Calculations on a sheet of PtSSe in P21/m (1 layer) with PBE+rVV10L yield a VBM depth below vacuum of 5.91 eV.